Relaxed structures from a DFT study of the reaction O-H* + TiCl4 → O-TiCl3* + HCl (first ligand exchange) on hydroxylated monoclinic HfO2(001), with 7.6 bridging OH per nm²

They can include metastable forms, forms that only their symmetry keeps from distorting, and reference structures, such as a clean host or a free molecule. Many lattices were held, and may come from another functional. Learned potentials proposed many of the starting structures, and made any amorphous part.

A slab (4 Cl, 16 H, 32 Hf, 72 O and 1 Ti atoms), relaxed in r2SCAN+rVV10 with the first 36 atoms held:
125
Lattice="10.179 0 0 0 10.3684 0 0 0 27.5" pbc="T T F"
H 3.292 1.962 6
H 8.381 1.962 6.001
H 3.289 7.146 6
H 8.379 7.145 6
O 3.831 1.323 6.473
O 8.92 1.323 6.473
O 3.829 6.508 6.472
O 8.919 6.507 6.472
H 0.565 0.193 6.641
H 5.654 0.192 6.641
H 0.564 5.377 6.64
H 5.653 5.374 6.643
O 4.339 3.886 6.775
O 9.429 3.885 6.775
O 4.34 9.069 6.774
O 9.429 9.069 6.774
O 1.188 0.791 7.1
O 6.277 0.791 7.099
O 1.187 5.975 7.099
O 6.276 5.973 7.1
Hf 2.993 4.966 7.691
Hf 8.083 4.966 7.691
Hf 2.994 10.15 7.691
Hf 8.083 10.15 7.691
Hf 5.069 2.405 7.925
Hf 10.159 2.406 7.924
Hf 5.069 7.59 7.924
Hf 10.158 7.59 7.924
O 1.733 3.438 8.218
O 6.823 3.437 8.218
O 1.733 8.621 8.218
O 6.823 8.621 8.218
O 3.591 1.225 9.029
O 8.681 1.225 9.029
O 3.591 6.409 9.028
O 8.681 6.409 9.028
O 4.036 3.888 9.307
O 9.123 3.89 9.31
O 4.034 9.07 9.3
O 9.124 9.07 9.299
O 5.9 1.65 9.829
O 0.81 1.653 9.832
O 0.805 6.836 9.84
O 5.902 6.831 9.832
Hf 2.462 2.778 10.198
Hf 7.55 2.777 10.196
Hf 2.465 7.954 10.191
Hf 7.557 7.953 10.193
Hf 4.69 0.218 10.644
Hf 9.788 0.213 10.642
Hf 4.705 5.397 10.654
Hf 9.79 5.399 10.663
O 1.309 4.28 10.931
O 6.401 4.275 10.94
O 1.301 9.448 10.925
O 6.384 9.444 10.924
O 3.123 1.329 11.592
O 8.217 1.326 11.584
O 3.129 6.509 11.599
O 8.209 6.511 11.625
O 8.706 9.013 11.844
O 3.628 3.841 11.866
O 8.713 3.84 11.872
O 3.613 9.018 11.851
O 0.346 0.88 12.519
O 5.443 0.896 12.506
O 5.452 6.079 12.533
O 0.345 6.064 12.554
Hf 2.065 4.944 12.824
Hf 7.152 4.948 12.831
Hf 2.049 10.128 12.799
Hf 7.148 10.151 12.771
Hf 4.286 2.397 13.259
Hf 9.395 2.402 13.255
Hf 4.249 7.562 13.25
Hf 9.353 7.574 13.274
O 0.918 3.441 13.557
O 6.005 3.448 13.566
O 0.834 8.684 13.601
O 5.918 8.709 13.605
O 7.816 1.286 14.141
O 2.715 1.271 14.153
O 2.691 6.466 14.171
O 7.757 6.465 14.257
O 3.2 3.961 14.443
O 3.148 9.126 14.401
O 8.228 9.153 14.371
O 8.312 3.974 14.45
O 5.012 1.71 15.21
O 10.097 1.743 15.234
O 4.97 6.941 15.214
O 10.01 6.985 15.259
Hf 6.691 8.002 15.441
Hf 1.704 2.734 15.503
Hf 6.782 2.704 15.48
Hf 1.645 7.947 15.525
Hf 3.748 0.187 15.767
Hf 8.844 0.202 15.751
Hf 3.714 5.422 15.858
Hf 8.874 5.39 15.853
O 0.515 4.42 16.124
O 5.524 4.284 16.179
O 0.478 9.591 16.335
O 5.597 9.6 16.315
H 6.109 4.901 16.647
H 1.104 5.067 16.595
O 7.439 1.201 16.679
O 2.4 1.258 16.696
O 2.219 6.427 16.665
H 6.233 10.262 16.692
O 7.215 6.41 16.803
H 1.111 10.212 16.761
O 8.002 3.787 16.911
O 8.065 8.903 16.866
O 2.951 8.968 16.927
O 2.867 3.823 16.978
H 8.744 8.369 17.299
H 3.425 8.374 17.522
H 3.349 3.225 17.555
H 8.082 3.473 17.818
Cl 9.513 6.226 18.388
Cl 4.747 6.41 18.371
Ti 7.107 6.378 18.649
Cl 7.042 4.522 19.862
Cl 7.16 8.151 19.926

A slab (4 Cl, 16 H, 32 Hf, 72 O and 1 Ti atoms), relaxed in r2SCAN+rVV10 with the first 36 atoms held:
125
Lattice="10.179 0 0 0 10.3684 0 0 0 27.5" pbc="T T F"
H 3.292 1.962 6
H 8.381 1.962 6.001
H 3.289 7.146 6
H 8.379 7.145 6
O 3.831 1.323 6.473
O 8.92 1.323 6.473
O 3.829 6.508 6.472
O 8.919 6.507 6.472
H 0.565 0.193 6.641
H 5.654 0.192 6.641
H 0.564 5.377 6.64
H 5.653 5.374 6.643
O 4.339 3.886 6.775
O 9.429 3.885 6.775
O 4.34 9.069 6.774
O 9.429 9.069 6.774
O 1.188 0.791 7.1
O 6.277 0.791 7.099
O 1.187 5.975 7.099
O 6.276 5.973 7.1
Hf 2.993 4.966 7.691
Hf 8.083 4.966 7.691
Hf 2.994 10.15 7.691
Hf 8.083 10.15 7.691
Hf 5.069 2.405 7.925
Hf 10.159 2.406 7.924
Hf 5.069 7.59 7.924
Hf 10.158 7.59 7.924
O 1.733 3.438 8.218
O 6.823 3.437 8.218
O 1.733 8.621 8.218
O 6.823 8.621 8.218
O 3.591 1.225 9.029
O 8.681 1.225 9.029
O 3.591 6.409 9.028
O 8.681 6.409 9.028
O 4.037 3.887 9.304
O 9.119 3.884 9.309
O 4.032 9.071 9.307
O 9.125 9.072 9.307
O 0.815 1.645 9.831
O 5.899 1.648 9.827
O 0.812 6.831 9.822
O 5.905 6.828 9.83
Hf 2.467 2.772 10.194
Hf 7.545 2.775 10.198
Hf 2.458 7.96 10.194
Hf 7.556 7.955 10.195
Hf 4.693 0.218 10.648
Hf 9.787 5.4 10.643
Hf 9.791 0.219 10.657
Hf 4.705 5.399 10.655
O 1.301 4.261 10.924
O 1.296 9.448 10.944
O 6.392 9.455 10.92
O 6.386 4.254 10.96
O 3.13 1.332 11.603
O 8.21 1.336 11.608
O 3.13 6.515 11.592
O 8.218 6.506 11.592
O 3.627 3.834 11.857
O 8.703 3.85 11.877
O 3.611 9.035 11.868
O 8.708 9.024 11.864
O 0.344 0.902 12.535
O 5.462 0.907 12.509
O 0.374 6.086 12.494
O 5.444 6.079 12.529
Hf 2.053 4.937 12.799
Hf 7.159 4.966 12.835
Hf 2.052 10.135 12.83
Hf 7.147 10.124 12.787
Hf 4.245 7.578 13.248
Hf 4.281 2.384 13.258
Hf 9.34 2.408 13.267
Hf 9.404 7.564 13.255
O 0.842 3.489 13.581
O 5.958 3.506 13.647
O 0.863 8.702 13.616
O 5.955 8.663 13.554
O 2.719 1.287 14.178
O 7.757 1.265 14.209
O 2.677 6.454 14.155
O 7.811 6.489 14.156
O 3.159 3.932 14.392
O 8.268 9.123 14.44
O 8.268 3.97 14.485
O 3.164 9.148 14.462
O 5.026 1.696 15.222
O 10.044 1.727 15.206
O 4.958 6.917 15.178
O 10.089 6.934 15.179
Hf 6.72 7.831 15.43
Hf 1.64 2.764 15.488
Hf 6.747 2.81 15.508
H 6.008 0.023 15.583
Hf 1.693 7.904 15.561
Hf 8.911 0.163 15.726
Hf 3.729 5.361 15.773
Hf 3.647 0.268 15.883
Hf 8.881 5.459 15.959
O 5.666 9.649 16.119
O 0.524 4.353 16.242
O 5.553 4.385 16.299
O 0.465 9.558 16.312
H 6.191 5.101 16.604
O 7.226 6.356 16.615
O 2.147 1.234 16.675
O 2.457 6.475 16.712
H 1.083 10.233 16.707
O 7.414 1.088 16.783
O 8.039 3.696 16.927
O 2.935 3.757 16.913
H 1.018 4.833 16.933
O 2.944 9.017 16.973
O 7.988 8.981 17.054
H 3.386 3.201 17.557
H 8.496 8.299 17.565
H 3.353 8.505 17.68
H 7.95 3.628 17.883
Ti 6.65 10.19 18.007
Cl 9.672 6.439 18.166
Cl 4.753 1.159 18.302
Cl 5.599 8.299 18.743
Cl 7.862 0.315 19.77

A slab (4 Cl, 16 H, 32 Hf, 72 O and 1 Ti atoms), relaxed in r2SCAN+rVV10 with the first 36 atoms held:
125
Lattice="10.179 0 0 0 10.3684 0 0 0 27.5" pbc="T T F"
H 3.292 1.962 6
H 8.381 1.962 6.001
H 3.289 7.146 6
H 8.379 7.145 6
O 3.831 1.323 6.473
O 8.92 1.323 6.473
O 3.829 6.508 6.472
O 8.919 6.507 6.472
H 0.565 0.193 6.641
H 5.654 0.192 6.641
H 0.564 5.377 6.64
H 5.653 5.374 6.643
O 4.339 3.886 6.775
O 9.429 3.885 6.775
O 4.34 9.069 6.774
O 9.429 9.069 6.774
O 1.188 0.791 7.1
O 6.277 0.791 7.099
O 1.187 5.975 7.099
O 6.276 5.973 7.1
Hf 2.993 4.966 7.691
Hf 8.083 4.966 7.691
Hf 2.994 10.15 7.691
Hf 8.083 10.15 7.691
Hf 5.069 2.405 7.925
Hf 10.159 2.406 7.924
Hf 5.069 7.59 7.924
Hf 10.158 7.59 7.924
O 1.733 3.438 8.218
O 6.823 3.437 8.218
O 1.733 8.621 8.218
O 6.823 8.621 8.218
O 3.591 1.225 9.029
O 8.681 1.225 9.029
O 3.591 6.409 9.028
O 8.681 6.409 9.028
O 4.035 3.887 9.304
O 9.121 3.885 9.306
O 4.032 9.071 9.309
O 9.127 9.073 9.304
O 0.813 1.647 9.834
O 5.899 1.648 9.829
O 0.811 6.833 9.827
O 5.904 6.828 9.829
Hf 2.467 2.773 10.196
Hf 7.549 2.772 10.196
Hf 2.459 7.961 10.199
Hf 7.556 7.954 10.191
Hf 9.788 5.398 10.645
Hf 4.693 0.218 10.651
Hf 9.796 0.215 10.656
Hf 4.695 5.402 10.652
O 1.3 4.261 10.929
O 6.38 4.256 10.947
O 1.305 9.454 10.946
O 6.392 9.455 10.918
O 3.126 1.33 11.608
O 8.215 1.329 11.603
O 3.127 6.517 11.593
O 8.216 6.506 11.589
O 3.622 3.836 11.857
O 8.698 3.842 11.867
O 3.621 9.034 11.875
O 8.713 9.019 11.854
O 0.346 0.893 12.545
O 5.455 0.9 12.517
O 0.366 6.08 12.503
O 5.438 6.081 12.525
Hf 2.059 4.95 12.801
Hf 7.141 4.961 12.809
Hf 2.063 10.137 12.84
Hf 7.146 10.118 12.782
Hf 9.398 7.571 13.25
Hf 4.269 2.383 13.266
Hf 9.347 2.396 13.263
Hf 4.271 7.594 13.267
O 0.829 3.512 13.594
O 5.943 3.511 13.64
O 5.988 8.645 13.564
O 0.881 8.675 13.599
O 2.693 1.308 14.193
O 7.748 1.259 14.197
O 2.705 6.47 14.158
O 7.813 6.47 14.154
O 3.151 3.954 14.396
O 8.248 3.96 14.443
O 8.288 9.113 14.421
O 3.171 9.167 14.463
O 4.999 1.722 15.214
O 10.008 1.776 15.225
O 4.997 6.914 15.213
O 10.092 6.928 15.2
H 5.965 0.025 15.5
Hf 1.612 2.789 15.51
Hf 6.732 2.792 15.508
Hf 1.698 7.919 15.539
Hf 6.767 7.852 15.487
Hf 8.873 0.163 15.734
Hf 3.751 5.368 15.774
Hf 8.876 5.396 15.816
Hf 3.625 0.295 15.919
O 5.623 9.66 16.045
O 0.522 4.426 16.315
O 5.584 4.399 16.318
O 0.463 9.577 16.253
O 2.091 1.248 16.683
H 1.148 5.061 16.738
H 6.223 5.08 16.659
O 2.391 6.421 16.694
O 7.392 6.371 16.652
H 1.066 10.264 16.659
O 7.383 1.155 16.764
O 2.972 3.746 16.895
O 8.077 3.706 16.887
O 2.917 8.998 16.959
O 7.941 9.058 16.999
H 3.397 3.194 17.561
H 3.371 8.525 17.67
H 8.055 3.539 17.834
H 8.922 7.808 17.927
Ti 6.719 10.1 17.907
Cl 4.7 1.087 18.244
Cl 9.789 6.922 18.369
Cl 5.547 8.193 18.57
Cl 7.791 0.266 19.767

A slab (4 Cl, 16 H, 32 Hf, 72 O and 1 Ti atoms), relaxed in r2SCAN+rVV10 with the first 36 atoms held:
125
Lattice="10.179 0 0 0 10.3684 0 0 0 27.5" pbc="T T F"
H 3.292 1.962 6
H 8.381 1.962 6.001
H 3.289 7.146 6
H 8.379 7.145 6
O 3.831 1.323 6.473
O 8.92 1.323 6.473
O 3.829 6.508 6.472
O 8.919 6.507 6.472
H 0.565 0.193 6.641
H 5.654 0.192 6.641
H 0.564 5.377 6.64
H 5.653 5.374 6.643
O 4.339 3.886 6.775
O 9.429 3.885 6.775
O 4.34 9.069 6.774
O 9.429 9.069 6.774
O 1.188 0.791 7.1
O 6.277 0.791 7.099
O 1.187 5.975 7.099
O 6.276 5.973 7.1
Hf 2.993 4.966 7.691
Hf 8.083 4.966 7.691
Hf 2.994 10.15 7.691
Hf 8.083 10.15 7.691
Hf 5.069 2.405 7.925
Hf 10.159 2.406 7.924
Hf 5.069 7.59 7.924
Hf 10.158 7.59 7.924
O 1.733 3.438 8.218
O 6.823 3.437 8.218
O 1.733 8.621 8.218
O 6.823 8.621 8.218
O 3.591 1.225 9.029
O 8.681 1.225 9.029
O 3.591 6.409 9.028
O 8.681 6.409 9.028
O 4.034 3.885 9.301
O 9.123 3.885 9.3
O 4.036 9.071 9.309
O 9.121 9.073 9.314
O 5.906 1.639 9.828
O 0.807 1.651 9.838
O 0.812 6.836 9.83
O 5.905 6.827 9.818
Hf 2.465 2.771 10.192
Hf 7.556 2.768 10.194
Hf 2.462 7.962 10.199
Hf 7.547 7.96 10.197
Hf 4.691 5.404 10.642
Hf 9.788 5.399 10.641
Hf 4.704 0.215 10.655
Hf 9.792 0.215 10.664
O 1.3 4.265 10.925
O 6.378 4.251 10.931
O 1.308 9.46 10.933
O 6.391 9.448 10.954
O 3.131 1.327 11.6
O 8.211 1.328 11.624
O 3.125 6.513 11.593
O 8.219 6.513 11.582
O 8.703 3.834 11.846
O 3.614 3.837 11.855
O 3.629 9.026 11.872
O 8.707 9.031 11.885
O 0.352 0.884 12.543
O 5.459 0.911 12.527
O 0.35 6.072 12.514
O 5.461 6.105 12.485
Hf 2.046 4.942 12.8
Hf 7.147 4.965 12.774
Hf 2.069 10.132 12.827
Hf 7.146 10.135 12.837
Hf 4.247 2.381 13.257
Hf 9.355 2.386 13.269
Hf 4.288 7.575 13.263
Hf 9.395 7.587 13.256
O 0.83 3.5 13.594
O 5.905 3.548 13.623
O 0.906 8.647 13.564
O 5.98 8.668 13.606
O 7.815 6.463 14.139
O 2.693 1.281 14.174
O 7.753 1.28 14.249
O 2.715 6.457 14.151
O 3.14 3.938 14.405
O 8.236 3.952 14.379
O 3.197 9.142 14.456
O 8.303 9.144 14.485
O 4.971 1.756 15.218
O 10.02 1.774 15.24
O 5.048 6.832 15.177
O 10.105 6.932 15.213
Hf 6.689 2.824 15.449
Hf 1.634 2.763 15.53
Hf 1.703 7.926 15.496
Hf 6.777 7.898 15.491
Hf 8.866 5.39 15.731
Hf 3.739 5.367 15.769
Hf 3.707 0.249 15.875
Hf 8.845 0.232 15.855
O 5.443 9.36 16.218
O 0.438 9.536 16.171
O 0.506 4.442 16.295
O 5.562 4.402 16.36
O 2.232 1.264 16.674
H 1.134 5.059 16.734
H 6.207 5.059 16.707
O 2.413 6.463 16.698
O 7.536 6.464 16.702
H 1.011 10.1 16.735
O 7.241 1.259 16.795
O 8.057 3.757 16.813
O 2.938 3.793 16.94
O 2.792 9.033 17.001
O 7.837 9.099 17.054
H 5.782 9.602 17.088
H 3.41 3.186 17.52
H 3.264 8.421 17.572
H 8.314 8.501 17.641
H 7.956 3.707 17.773
Cl 9.561 0.924 18.412
Cl 4.783 0.983 18.372
Ti 7.198 0.978 18.607
Cl 7.162 2.873 19.752
Cl 7.093 9.649 20.045

A slab (4 Cl, 16 H, 32 Hf, 72 O and 1 Ti atoms), relaxed in r2SCAN+rVV10 with the first 36 atoms held:
125
Lattice="10.179 0 0 0 10.3684 0 0 0 27.5" pbc="T T F"
H 3.292 1.962 6
H 8.381 1.962 6.001
H 3.289 7.146 6
H 8.379 7.145 6
O 3.831 1.323 6.473
O 8.92 1.323 6.473
O 3.829 6.508 6.472
O 8.919 6.507 6.472
H 0.565 0.193 6.641
H 5.654 0.192 6.641
H 0.564 5.377 6.64
H 5.653 5.374 6.643
O 4.339 3.886 6.775
O 9.429 3.885 6.775
O 4.34 9.069 6.774
O 9.429 9.069 6.774
O 1.188 0.791 7.1
O 6.277 0.791 7.099
O 1.187 5.975 7.099
O 6.276 5.973 7.1
Hf 2.993 4.966 7.691
Hf 8.083 4.966 7.691
Hf 2.994 10.15 7.691
Hf 8.083 10.15 7.691
Hf 5.069 2.405 7.925
Hf 10.159 2.406 7.924
Hf 5.069 7.59 7.924
Hf 10.158 7.59 7.924
O 1.733 3.438 8.218
O 6.823 3.437 8.218
O 1.733 8.621 8.218
O 6.823 8.621 8.218
O 3.591 1.225 9.029
O 8.681 1.225 9.029
O 3.591 6.409 9.028
O 8.681 6.409 9.028
O 4.034 3.888 9.313
O 9.128 3.891 9.304
O 4.035 9.07 9.299
O 9.122 9.07 9.301
O 0.805 1.661 9.843
O 5.901 1.652 9.829
O 0.805 6.846 9.841
O 5.894 6.836 9.838
Hf 2.458 2.783 10.202
Hf 7.554 2.777 10.192
Hf 2.469 7.954 10.193
Hf 7.554 7.953 10.191
Hf 4.698 0.216 10.64
Hf 9.783 0.211 10.644
Hf 4.699 5.399 10.662
Hf 9.796 5.399 10.652
O 1.33 4.307 10.92
O 6.4 4.278 10.925
O 6.391 9.45 10.922
O 1.305 9.451 10.919
O 3.126 1.33 11.592
O 8.217 1.332 11.588
O 3.12 6.513 11.621
O 8.223 6.511 11.598
O 3.62 9.018 11.847
O 3.625 3.848 11.889
O 8.725 3.839 11.854
O 8.702 9.015 11.853
O 0.334 0.851 12.523
O 5.441 0.887 12.511
O 5.443 6.07 12.541
O 0.349 6.055 12.561
Hf 2.059 4.944 12.837
Hf 7.158 4.944 12.812
Hf 2.062 10.145 12.781
Hf 7.138 10.126 12.797
Hf 9.386 2.396 13.237
Hf 4.297 2.393 13.258
Hf 4.271 7.576 13.262
Hf 9.341 7.571 13.258
O 0.98 3.353 13.468
O 5.991 3.456 13.551
O 0.85 8.69 13.598
O 5.933 8.683 13.596
O 7.819 1.271 14.143
O 2.716 1.268 14.16
O 2.685 6.461 14.236
O 7.782 6.466 14.167
O 8.287 3.954 14.414
O 3.157 9.141 14.392
O 8.24 9.133 14.407
O 3.227 3.947 14.516
O 5.023 1.727 15.196
O 10.103 1.735 15.225
O 4.952 6.956 15.231
O 10.024 7.018 15.252
Hf 1.677 2.724 15.47
Hf 6.804 2.712 15.467
Hf 1.611 8.003 15.452
Hf 6.739 7.954 15.538
Hf 3.776 0.207 15.759
Hf 8.827 0.196 15.772
O 0.514 4.436 15.835
Hf 3.805 5.423 15.845
Hf 8.797 5.436 15.827
O 5.562 4.325 16.175
H 1.064 5.139 16.235
O 0.494 9.623 16.319
O 5.59 9.614 16.307
O 7.426 1.217 16.677
O 2.487 1.35 16.721
H 6.149 4.946 16.667
O 2.136 6.385 16.738
O 7.322 6.442 16.679
H 1.125 10.249 16.73
H 6.231 10.268 16.685
O 2.952 8.927 16.835
O 8.043 3.765 16.873
O 8.052 8.976 16.94
O 2.682 4.006 17.159
H 8.525 8.362 17.51
H 3.126 3.329 17.69
H 8.064 3.567 17.812
H 2.912 8.752 17.786
Cl 9.887 5.825 18.355
Cl 4.495 6.055 18.357
Ti 2.106 5.783 18.534
Cl 2.038 7.683 19.708
Cl 2.147 4.198 20.101

A slab (4 Cl, 16 H, 32 Hf, 72 O and 1 Ti atoms), relaxed in r2SCAN+rVV10 with the first 36 atoms held:
125
Lattice="10.179 0 0 0 10.3684 0 0 0 27.5" pbc="T T F"
H 3.292 1.962 6
H 8.381 1.962 6.001
H 3.289 7.146 6
H 8.379 7.145 6
O 3.831 1.323 6.473
O 8.92 1.323 6.473
O 3.829 6.508 6.472
O 8.919 6.507 6.472
H 0.565 0.193 6.641
H 5.654 0.192 6.641
H 0.564 5.377 6.64
H 5.653 5.374 6.643
O 4.339 3.886 6.775
O 9.429 3.885 6.775
O 4.34 9.069 6.774
O 9.429 9.069 6.774
O 1.188 0.791 7.1
O 6.277 0.791 7.099
O 1.187 5.975 7.099
O 6.276 5.973 7.1
Hf 2.993 4.966 7.691
Hf 8.083 4.966 7.691
Hf 2.994 10.15 7.691
Hf 8.083 10.15 7.691
Hf 5.069 2.405 7.925
Hf 10.159 2.406 7.924
Hf 5.069 7.59 7.924
Hf 10.158 7.59 7.924
O 1.733 3.438 8.218
O 6.823 3.437 8.218
O 1.733 8.621 8.218
O 6.823 8.621 8.218
O 3.591 1.225 9.029
O 8.681 1.225 9.029
O 3.591 6.409 9.028
O 8.681 6.409 9.028
O 4.035 3.887 9.309
O 9.122 3.89 9.313
O 4.034 9.069 9.301
O 9.123 9.07 9.299
O 5.903 1.645 9.821
O 0.812 1.651 9.83
O 0.807 6.834 9.838
O 5.905 6.825 9.828
Hf 2.461 2.779 10.2
Hf 7.549 2.776 10.197
Hf 2.464 7.955 10.192
Hf 7.556 7.952 10.193
Hf 4.689 0.22 10.642
Hf 9.787 0.214 10.641
Hf 4.704 5.399 10.655
Hf 9.791 5.4 10.664
O 1.307 4.276 10.936
O 1.299 9.447 10.928
O 6.379 9.438 10.928
O 6.394 4.265 10.95
O 3.123 1.329 11.593
O 8.219 1.328 11.582
O 3.13 6.511 11.599
O 8.21 6.511 11.625
O 8.704 9.016 11.844
O 3.627 3.844 11.873
O 8.71 3.843 11.879
O 3.613 9.023 11.853
O 0.349 0.888 12.516
O 5.455 0.917 12.49
O 0.35 6.071 12.549
O 5.458 6.093 12.525
Hf 2.068 4.948 12.829
Hf 7.148 4.951 12.834
Hf 2.047 10.129 12.801
Hf 7.147 10.151 12.77
Hf 4.285 2.394 13.263
Hf 9.398 2.405 13.256
Hf 4.25 7.566 13.253
Hf 9.351 7.573 13.273
O 0.912 3.459 13.571
O 5.982 3.48 13.597
O 0.828 8.688 13.604
O 5.907 8.728 13.616
O 7.818 1.286 14.136
O 2.714 1.274 14.154
O 2.694 6.469 14.172
O 7.752 6.466 14.252
O 3.142 9.126 14.403
O 8.226 9.149 14.368
O 3.201 3.962 14.457
O 8.305 3.969 14.464
O 5.035 1.67 15.185
O 10.105 1.742 15.229
O 4.974 6.939 15.209
O 10.009 6.969 15.255
Hf 6.693 8.007 15.449
Hf 1.704 2.742 15.508
Hf 6.782 2.707 15.482
Hf 1.642 7.94 15.524
Hf 8.854 0.204 15.74
Hf 3.748 0.184 15.768
Hf 3.719 5.429 15.873
Hf 8.842 5.402 15.862
O 5.484 4.214 16.225
O 0.461 4.383 16.17
O 0.482 9.59 16.331
O 5.591 9.591 16.342
O 7.495 1.244 16.689
O 2.415 1.269 16.698
H 1.051 5.002 16.667
O 2.22 6.426 16.663
O 7.238 6.449 16.805
H 1.112 10.201 16.773
H 6.222 10.227 16.753
O 8.067 8.935 16.863
O 2.946 8.966 16.928
O 2.828 3.84 16.999
O 7.909 3.85 16.989
H 5.918 4.537 17.023
H 8.721 8.4 17.331
H 3.414 8.371 17.526
H 3.311 3.223 17.556
H 8.318 3.294 17.661
Cl 9.529 6.25 18.407
Cl 4.752 6.335 18.351
Ti 7.137 6.361 18.648
Cl 7.115 8.17 19.871
Cl 7.058 4.577 19.954

A slab (4 Cl, 16 H, 32 Hf, 72 O and 1 Ti atoms), relaxed in r2SCAN+rVV10 with the first 36 atoms held:
125
Lattice="10.179 0 0 0 10.3684 0 0 0 27.5" pbc="T T F"
H 3.292 1.962 6
H 8.381 1.962 6.001
H 3.289 7.146 6
H 8.379 7.145 6
O 3.831 1.323 6.473
O 8.92 1.324 6.473
O 3.829 6.508 6.472
O 8.919 6.507 6.472
H 0.565 0.193 6.641
H 5.654 0.192 6.641
H 0.564 5.377 6.64
H 5.653 5.374 6.643
O 4.339 3.886 6.775
O 9.429 3.885 6.775
O 4.34 9.07 6.774
O 9.429 9.07 6.774
O 1.188 0.791 7.1
O 6.277 0.791 7.099
O 1.187 5.975 7.099
O 6.276 5.973 7.1
Hf 2.993 4.966 7.691
Hf 8.083 4.966 7.691
Hf 2.994 10.15 7.691
Hf 8.083 10.15 7.691
Hf 5.069 2.406 7.925
Hf 10.158 2.406 7.924
Hf 5.069 7.59 7.924
Hf 10.158 7.59 7.924
O 1.733 3.438 8.218
O 6.823 3.437 8.218
O 1.733 8.621 8.218
O 6.823 8.621 8.218
O 3.591 1.225 9.029
O 8.681 1.225 9.029
O 3.592 6.409 9.028
O 8.681 6.409 9.028
O 4.033 3.884 9.302
O 9.122 3.885 9.301
O 4.036 9.072 9.309
O 9.12 9.072 9.318
O 0.808 1.648 9.836
O 5.906 1.64 9.826
O 0.814 6.834 9.824
O 5.906 6.827 9.818
Hf 2.465 2.77 10.193
Hf 7.555 2.769 10.194
Hf 2.462 7.961 10.198
Hf 7.546 7.961 10.2
Hf 4.693 5.403 10.641
Hf 9.787 5.402 10.64
Hf 4.704 0.216 10.655
Hf 9.791 0.217 10.664
O 6.377 4.249 10.935
O 1.298 4.262 10.926
O 1.305 9.456 10.935
O 6.393 9.449 10.955
O 3.132 1.327 11.601
O 8.212 1.331 11.619
O 3.129 6.514 11.589
O 8.219 6.515 11.587
O 3.614 3.837 11.859
O 8.703 3.84 11.851
O 3.628 9.027 11.871
O 8.705 9.035 11.9
O 0.357 0.896 12.536
O 5.462 0.913 12.526
O 0.359 6.086 12.501
O 5.464 6.107 12.48
Hf 2.047 4.943 12.798
Hf 7.144 4.962 12.783
Hf 2.066 10.131 12.825
Hf 7.147 10.138 12.841
Hf 4.248 2.379 13.262
Hf 9.358 2.394 13.264
Hf 4.29 7.574 13.257
Hf 9.39 7.577 13.262
O 0.829 3.515 13.6
O 5.904 3.547 13.631
O 0.887 8.665 13.574
O 5.98 8.673 13.604
O 2.722 6.455 14.144
O 7.806 6.459 14.15
O 2.69 1.278 14.175
O 7.768 1.28 14.235
O 3.142 3.934 14.412
O 8.235 3.953 14.393
O 3.189 9.135 14.452
O 8.296 9.13 14.528
O 4.976 1.746 15.221
O 10.037 1.772 15.228
O 5.066 6.814 15.162
O 10.125 6.893 15.185
Hf 1.64 2.775 15.538
Hf 6.695 2.816 15.46
Hf 1.703 7.916 15.485
Hf 6.763 7.912 15.497
Hf 3.744 5.369 15.767
Hf 8.859 5.399 15.75
Hf 3.693 0.252 15.872
Hf 8.864 0.251 15.852
O 5.401 9.326 16.202
O 0.402 9.471 16.196
O 0.492 4.433 16.316
O 5.55 4.382 16.372
O 2.267 1.304 16.688
O 2.43 6.475 16.695
O 7.592 6.553 16.724
O 7.272 1.267 16.77
O 8.029 3.785 16.837
H 1.12 5.037 16.767
H 6.187 4.99 16.794
H 0.938 9.925 16.875
O 2.926 3.823 16.956
O 2.754 9.048 17.002
H 5.657 9.531 17.111
O 7.766 9.229 17.178
H 3.393 3.203 17.525
H 3.209 8.447 17.598
H 8.236 8.574 17.713
H 7.995 3.616 17.79
Cl 4.835 0.79 18.403
Cl 9.635 0.905 18.37
Ti 7.258 0.741 18.555
Cl 7.218 2.639 19.728
Cl 7.239 9.507 20.119
